Simulation summary

When the recoil ejection of F from the surface of pristine Ge(100) in the p(2×2) buckled-dimer reconstruction after an uptake of 1.6 HF nm⁻² (kick along the outward normal to the F atom, which has 1 F-Ge bond to the surface and is outermost, 1.28 nm² cell at 0 K, one trajectory after a recoil of 5.227 eV) is calculated with r2SCAN molecular dynamics, the normal kinetic energy of the F atom at 7.75 fs is 3.93 eV, the normal kinetic energy of the F atom at 16.65 fs is 2.54 eV, the normal kinetic energy of the F atom at 27.15 fs is 1.68 eV, the normal kinetic energy of the F atom at 40.65 fs is 1.20 eV and the normal kinetic energy of the F atom at 55.65 fs is 0.96 eV.